Simulation summary

According to r2SCAN, Ni3B (Pnma) has a current spin polarisation (positive for majority spin) of 0.00 %, a lowest plasma frequency ωp along any direction of 2.83 eV, a largest principal plasma frequency of 3.88 eV, a product of bulk resistivity and electron mean free path of 10.7 10⁻¹⁶ Ω m², a (ρλ)_min (best transport axis) of 8.7 10⁻¹⁶ Ω m² and a highest ρλ among the transport axes of 16.1 10⁻¹⁶ Ω m².
At the r2SCAN+rVV10 level, tetragonal Li3Ag2 (P4/mmm, tetragonal) shows a current spin polarisation (positive for majority spin) of 0.00 %, a Fermi velocity (RMS average) of 9.12 10⁵ m/s, a lowest plasma frequency ωp along any direction of 6.38 eV, a product of bulk resistivity and electron mean free path of 11.8 10⁻¹⁶ Ω m², a (ρλ)_min (best transport axis) of 11.3 10⁻¹⁶ Ω m² and a highest ρλ among the transport axes of 12.8 10⁻¹⁶ Ω m².
At the r2SCAN level, cubic Sc6Mg2N (Fm-3m, cubic) shows a current spin polarisation (positive for majority spin) of 0.00 %, a lowest plasma frequency ωp along any direction of 1.81 eV, a largest principal plasma frequency of 1.81 eV, a product of bulk resistivity and electron mean free path of 31.6 10⁻¹⁶ Ω m², a (ρλ)_min (best transport axis) of 31.6 10⁻¹⁶ Ω m² and a highest ρλ among the transport axes of 31.6 10⁻¹⁶ Ω m².
At the r2SCAN level, orthorhombic YCo2Ga3 (Cmcm, orthorhombic) shows a current spin polarisation (positive for majority spin) of 0.00 %, a lowest plasma frequency ωp along any direction of 2.63 eV, a largest principal plasma frequency of 2.83 eV, a product of bulk resistivity and electron mean free path of 20.3 10⁻¹⁶ Ω m², a (ρλ)_min (best transport axis) of 17.6 10⁻¹⁶ Ω m² and a highest ρλ among the transport axes of 24.4 10⁻¹⁶ Ω m².
At the r2SCAN+rVV10 level, TiSCl (Pmmn) shows a current spin polarisation (positive for majority spin) of 0.00 %, a Fermi velocity (RMS average) of 2.55 10⁵ m/s, a lowest plasma frequency ωp along any direction of 0.25 eV, a product of bulk resistivity and electron mean free path of 46.1 10⁻¹⁶ Ω m², a (ρλ)_min (best transport axis) of 18.3 10⁻¹⁶ Ω m² and an unscreened plasma frequency along a of 2.76 eV.
According to r2SCAN, monoclinic ScZr4Te8 (C2/m, monoclinic) has a current spin polarisation (positive for majority spin) of 0.00 %, a lowest plasma frequency ωp along any direction of 1.20 eV, a largest principal plasma frequency of 2.85 eV, a product of bulk resistivity and electron mean free path of 36.5 10⁻¹⁶ Ω m², a (ρλ)_min (best transport axis) of 24.8 10⁻¹⁶ Ω m² and a highest ρλ among the transport axes of 109.4 10⁻¹⁶ Ω m².
At the r2SCAN+rVV10 level, tetragonal SrRh4Sb2 (I4/mcm, tetragonal) shows a current spin polarisation (positive for majority spin) of 16 %, a Fermi velocity (RMS average) of 2.12 10⁵ m/s, a lowest plasma frequency ωp along any direction of 2.13 eV, a product of bulk resistivity and electron mean free path of 22.9 10⁻¹⁶ Ω m², a (ρλ)_min (best transport axis) of 19.6 10⁻¹⁶ Ω m² and a highest ρλ among the transport axes of 25.0 10⁻¹⁶ Ω m².
According to r2SCAN+rVV10, trigonal palladium ditelluride (P-3m1, trigonal) has a current spin polarisation (positive for majority spin) of 0.00 %, a Fermi velocity (RMS average) of 7.84 10⁵ m/s, a lowest plasma frequency ωp along any direction of 5.17 eV, a product of bulk resistivity and electron mean free path of 13.7 10⁻¹⁶ Ω m², a (ρλ)_min (best transport axis) of 13.0 10⁻¹⁶ Ω m² and a highest ρλ among the transport axes of 15.2 10⁻¹⁶ Ω m².
According to r2SCAN, orthorhombic Sc2GeSe (Cmcm, orthorhombic) has a current spin polarisation (positive for majority spin) of 0.00 %, a lowest plasma frequency ωp along any direction of 2.26 eV, a largest principal plasma frequency of 3.37 eV, a product of bulk resistivity and electron mean free path of 25.5 10⁻¹⁶ Ω m², a (ρλ)_min (best transport axis) of 18.0 10⁻¹⁶ Ω m² and a highest ρλ among the transport axes of 39.0 10⁻¹⁶ Ω m².
According to r2SCAN, orthorhombic platinum silicide (Pnma, orthorhombic) has a current spin polarisation (positive for majority spin) of 0.00 %, a lowest plasma frequency ωp along any direction of 4.59 eV, a largest principal plasma frequency of 5.00 eV, a product of bulk resistivity and electron mean free path of 17.1 10⁻¹⁶ Ω m², a (ρλ)_min (best transport axis) of 15.3 10⁻¹⁶ Ω m² and a highest ρλ among the transport axes of 19.2 10⁻¹⁶ Ω m².
At the r2SCAN+rVV10 level, monoclinic Sb3Se4 (C2/m, monoclinic) shows a current spin polarisation (positive for majority spin) of 0.00 %, a Fermi velocity (RMS average) of 5.32 10⁵ m/s, a lowest plasma frequency ωp along any direction of 0.91 eV, a product of bulk resistivity and electron mean free path of 56.0 10⁻¹⁶ Ω m², a (ρλ)_min (best transport axis) of 31.3 10⁻¹⁶ Ω m² and a highest ρλ among the transport axes of 221.4 10⁻¹⁶ Ω m².
At the r2SCAN level, orthorhombic MgAuZn (Pnma, orthorhombic) shows a current spin polarisation (positive for majority spin) of 0.00 %, a lowest plasma frequency ωp along any direction of 6.60 eV, a largest principal plasma frequency of 7.29 eV, a product of bulk resistivity and electron mean free path of 10.7 10⁻¹⁶ Ω m², a (ρλ)_min (best transport axis) of 10.0 10⁻¹⁶ Ω m² and a highest ρλ among the transport axes of 12.0 10⁻¹⁶ Ω m².
According to r2SCAN, orthorhombic HfTaN2 (Pbcm, orthorhombic) has a current spin polarisation (positive for majority spin) of 0.00 %, a lowest plasma frequency ωp along any direction of 1.82 eV, a largest principal plasma frequency of 5.41 eV, a product of bulk resistivity and electron mean free path of 16.5 10⁻¹⁶ Ω m², a (ρλ)_min (best transport axis) of 8.8 10⁻¹⁶ Ω m² and a highest ρλ among the transport axes of 62.4 10⁻¹⁶ Ω m².
At the r2SCAN level, WC-type zirconium monotelluride shows a current spin polarisation (positive for majority spin) of 0.00 %, a lowest plasma frequency ωp along any direction of 0.95 eV, a largest principal plasma frequency of 1.19 eV, a product of bulk resistivity and electron mean free path of 156.0 10⁻¹⁶ Ω m², a (ρλ)_min (best transport axis) of 126.8 10⁻¹⁶ Ω m² and a highest ρλ among the transport axes of 176.4 10⁻¹⁶ Ω m².
At the r2SCAN level, rhombohedral LiY4Mg3 (R-3m, rhombohedral) shows a current spin polarisation (positive for majority spin) of 1 %, a lowest plasma frequency ωp along any direction of 3.02 eV, a largest principal plasma frequency of 3.09 eV, a product of bulk resistivity and electron mean free path of 16.4 10⁻¹⁶ Ω m², a (ρλ)_min (best transport axis) of 16.3 10⁻¹⁶ Ω m² and a highest ρλ among the transport axes of 16.5 10⁻¹⁶ Ω m².
According to r2SCAN+rVV10, cubic RbBi2 (Fd-3m, cubic) has a current spin polarisation (positive for majority spin) of 0.00 %, a Fermi velocity (RMS average) of 12.06 10⁵ m/s, a lowest plasma frequency ωp along any direction of 6.54 eV, a product of bulk resistivity and electron mean free path of 14.4 10⁻¹⁶ Ω m², a (ρλ)_min (best transport axis) of 14.4 10⁻¹⁶ Ω m² and a highest ρλ among the transport axes of 14.4 10⁻¹⁶ Ω m².